Formula  Symmetry  Case  Theory  Remark  N(E) within ~0.2 eV of E_F [states/eV per atom]
LuRu2GaC  Cmcm  -  vdW-DF2  -  0.478
Hg₄La₂Ba  Immm  lattice parameters set to BaSr₂Hg₄ values  r²SCAN+SOC  -  1.026
TaVMoGa4  I-4m2  -  LDA  doubtful: the average over energy may be far from the value at the Fermi level itself, and can even change the other way  0.670
Al₃RhHg₂  R3̄m  at 10 GPa  HSEsol  -  0.196